{"compound": "hydroxylated α-Al2O3(0001), with 15.3 bridging OH per nm²", "system": "reaction O-H* + O-AlMe2* → (O)2AlMe* + CH4 (later ligand exchange; following O-H* + AlMe3 → O-AlMe2* + CH4; the grafted Al is bonded to one O and one OH of the surface), 1.37 nm² cell", "method": "transition-state theory on rev-vdW-DF2//r²SCAN+rVV10", "remark": "r2SCAN+rVV10 missed its lab check on barriers", "log10 of the rate constant of crossing the barrier in s⁻¹ (100 °C)": 4.7, "log10 of the rate constant of crossing the barrier in s⁻¹ (200 °C)": 6.5, "log10 of the rate constant of crossing the barrier in s⁻¹ (300 °C)": 7.6, "log10 of the rate constant of crossing the barrier in s⁻¹ (400 °C)": 8.5}
{"compound": "H2O-based thermal ALD of rhodium on Rh(111) from the acetylacetonate precursor Rh(C2H4)2(acac)", "system": "doses: 10 Pa for 2 s then 100 Pa for 10 s, with 5 s purges, acac: acetylacetonate", "method": "a mean-field microkinetic model on optB88-vdW//rev-vdW-DF2 (worse than guessing on published processes)", "remark": "this model missed its lab check; the model has no sink for the precursor's carbon, so any that stays limits growth; self-limited growth", "net Rh growth per cycle (300 °C) [atoms/nm²]": 2.3, "net Rh growth per cycle (400 °C) [atoms/nm²]": 4.2}
{"compound": "SiOCH, modeled as methylated amorphous SiO2 with 2.8 Si-CH3 and 1.4 OH per nm²", "system": "bis(ethylcyclopentadienyl)ruthenium adsorbed on a full inhibitor layer of (dimethylamino)dimethyl(octyl)silane (bound by SiMe2(nOct)(NMe2) + H* → SiC10H23* + C2H7N; 0.7 per nm²), supercell area 1.45 nm², p_gas = 10 Pa", "method": "transition-state theory on rev-vdW-DF2//r²SCAN+rVV10", "remark": "not checked against measurements; one patch of a glass that a learned potential made; the slab may have a lower form; with estimated vibrations", "log10 of the equilibrium fractional coverage by the intact molecule, ignoring reactions (250 °C)": -9.2}
{"compound": "the gas-phase dissociative ionization e⁻ + SiCl2(NMe2)2 → SiCl(NMe2)2 + Cl⁺ + 2 e⁻", "method": "ωB97M-V//ωB97X-D3(BJ)", "remark": "not checked against measurements", "thermochemical threshold energy at 0 K [eV]": 18.01}
{"compound": "gaseous HfCl3(OtBu)", "system": "name: (tert-butoxo)trichlorohafnium", "method": "PBE0-D3(BJ)//ωB97X-D3(BJ)", "remark": "not checked against measurements", "vertical ionization energy [eV]": 10.41, "adiabatic ionization energy [eV]": 9.77, "adiabatic electron affinity [eV]": 0.57, "anion vertical detachment energy [eV]": 2.00}
{"compound": "defect-pyrochlore polymorph of NaNbO3", "system": "relaxed to zero stress", "method": "DFT (PBEsol)", "remark": "not checked against measurements; the defect-pyrochlore cell is probably only metastable; the defect-pyrochlore cell's phonons weren't tested", "energy relative to the perovskite phase [meV per formula unit]": 531.4}
{"compound": "clean Pt(111) surface", "system": "reaction Mo(cht)(CO)3 → C10H7MoO3* + H* (by C-H scission; Mo(cht)(CO)3 = tricarbonyl(cycloheptatriene)molybdenum), cell footprint 1.07 nm²", "method": "optB88-vdW//r²SCAN+rVV10", "remark": "r2SCAN+rVV10 missed its lab check on barriers; crowded by its periodic images; its electronic state is in doubt", "transition-state energy (relative to the separated reactants) [eV]": -2.21}
{"compound": "a-Ga-Zn-O (cation ratio Ga:Zn = 2:1)", "system": "Ga atom (neighbours O at 1.83, 1.84 and 1.91 Å; H at 1.55 Å; nearest metal Zn at 3.05 Å; 1.55 Å from the defect) at an O vacancy holding two H (charge 0; as two H on metals; the missing O was bonded to 3 Ga; nearest metals Ga at 1.9 Å, Ga at 2.0 Å, Ga at 2.4 Å, Ga at 3.3 Å and Ga at 3.4 Å)", "method": "DFT (r2SCAN)", "remark": "not checked against measurements; a learned potential made the glass; with the core hole its sign may differ", "initial-state Ga 1s binding-energy shift (relative to its element's mean in the defect-free film) [eV]": 0.18, "initial-state Ga 1s binding-energy shift (relative to the same atom without the defect) [eV]": -0.25}
{"compound": "Mo(110): AlH2(N(CH3)2)* -> AlH(N(CH3)2)* + H*", "method": "rev-vdW-DF2", "Al-H distance in the transition state (breaking bond) [Å]": 1.90, "magnitude of the transition state's imaginary frequency (rigid slab) [cm-1]": 185, "net Bader charge on the adsorbate in the transition state [e]": -0.30, "zero-point correction to the forward barrier [eV]": -0.02}
{"compound": "4H-SiC", "system": "nitrogen–vacancy complex (N_C–V_Si), polytype 4H, defect charge -3, positions: Si (4-fold C coordination, 1.88-1.89 Å) and C (4-fold Si coordination, 1.88-1.90 Å)", "method": "DFT (r2SCAN)", "remark": "such values missed their lab check; the frozen core may make Si's shifts 10 to 20% too large", "initial-state Si 2p binding-energy shift from the perfect crystal (mean over 2 atoms 2.2 Å from the defect's centre, the lower in value of 2 sorts there) [eV]": -0.73, "initial-state Si 2p binding-energy shift from the perfect crystal (one atom 2.2 Å from the defect's centre, the higher in value of 2 sorts there) [eV]": -0.69, "initial-state Si 2p binding-energy shift from the perfect crystal (mean over 3 atoms 3.2 Å from the defect's centre, the 3rd highest in value of 3 sorts there) [eV]": -1.56, "initial-state Si 2p binding-energy shift from the perfect crystal (mean over 2 atoms 3.2 Å from the defect's centre, the 2nd highest in value of 3 sorts there) [eV]": -1.50, "initial-state Si 2p binding-energy shift from the perfect crystal (one atom 3.2 Å from the defect's centre, the highest in value of 3 sorts there) [eV]": -1.46, "initial-state Si 2p binding-energy shift from the perfect crystal (mean over 2 atoms 4.0 Å from the defect's centre) [eV]": -1.52}
{"compound": "vacuum-separated HfO2 (001) slab containing 2 cation planes and constructed from the tetragonal structure (space group P42/nmc)", "system": "Miller indices referred to a 3.6 × 3.6 × 5.2 Å cell, clean surface, symmetry-constrained", "method": "r²SCAN+rVV10", "remark": "not checked against measurements; keeps its phase only while its symmetry is held", "mean bond length of O bound to 2 cations (at the surface) [Å]": 2.00, "mean Bader charge of O bound to 2 cations (at the surface) [e]": -1.29}
{"compound": "slab model of the orthorhombic Pca21 ZrO2 (011) surface (free-standing, 8 cation layers)", "system": "bulk P ∥ c, 1×2 cell, 3 × [F⁻(ads) on the +P face, substitutional F_O on the −P face] per 76 Å² cell", "method": "r²SCAN+rVV10", "remark": "not checked against measurements; it may have no barrier to the lower form; only metastable", "spacing between cation layers 1 and 2 (counted from the polarization's positive face) [Å]": 1.465, "spacing between cation layers 2 and 3 (counted from the polarization's positive face) [Å]": 1.897, "spacing between cation layers 3 and 4 (counted from the polarization's positive face) [Å]": 1.719, "spacing between cation layers 4 and 5 (counted from the polarization's positive face) [Å]": 1.780, "spacing between cation layers 5 and 6 (counted from the polarization's positive face) [Å]": 1.788, "spacing between cation layers 6 and 7 (counted from the polarization's positive face) [Å]": 1.823}